First-principles data

We ran HSE06 + one-dimensional multiphonon theory on a nearest-neighbor O(C)–V(C) pair in 4H-carborundum (hk configuration on C sites, total magnetic moment 1 μ_B for q = +3 and 0 μ_B for q = +2) (remark: one charge is never the lowest (negative U); the pair isn't bound at some charges; the repulsion is overstated; such values missed their lab check badly, and real capture can be far faster) and found that its direct NMP hole capture cross section, 300 K, charge state +2 is 1.8e-20 cm², its direct NMP hole capture cross section, 150 K, charge state +2 is 6.4e-22 cm², its direct NMP hole capture cross section, 450 K, charge state +2 is 8.6e-20 cm², its C_p (300 K, direct multiphonon capture, defect charge q = +2 before capture) is 1.6e-13 cm³/s and its apparent activation energy E_σ for hole capture at charge +2, from the cross-section near 300 K is 0.11 eV.

When a Sc(Ce) center in fluorite ceric oxide (spin-polarized, total moment 2 μB at charge state +1 and 1 μB at charge state 0) is calculated with HISS + one-dimensional multiphonon theory with HSE06 coupling (remark: the same atoms are lower as another defect; the carrier changes its orbital on the way; from an extrapolated curve; such values missed their lab check badly, and real capture can be far faster), the direct NMP hole capture cross section, 300 K, charge state 0 is 1.7e-14 cm².

We ran r2SCAN + one-dimensional multiphonon theory with HSE06 coupling on Pt on Si's site next to Sb on Si's site in diamond cubic Si [Fd-3m] (net spin 0 μB at charge +1 and 1 μB at charge 0) (remark: the carrier changes its orbital on the way; from an extrapolated curve; other routes probably dominate; such values missed their lab check badly, and real capture can be far faster) and found that its direct nonradiative multiphonon electron capture cross section at T = 300 K, initial charge state +1 is 3.9e-17 cm².

When a vacancy of O next to a vacancy of Zn in wurtzite ZnO [P63mc] (net spin 1 μB at charge +1 and 0 μB at charge 0) is calculated with HSE06 + one-dimensional multiphonon theory (remark: other routes probably dominate; such values missed their lab check badly, and real capture can be far faster), the direct nonradiative multiphonon electron capture cross section at T = 300 K, initial charge state +1 is 5e-20 cm², the direct nonradiative multiphonon electron capture cross section at T = 150 K, initial charge state +1 is 3.7e-21 cm², the direct nonradiative multiphonon electron capture cross section at T = 450 K, initial charge state +1 is 3.4e-19 cm², the direct multiphonon electron capture coefficient at 300 K for the defect in charge state +1 is 1.2e-12 cm³/s and the thermal activation energy of σ_n near 300 K, electron capture at q = +1 is 0.12 eV.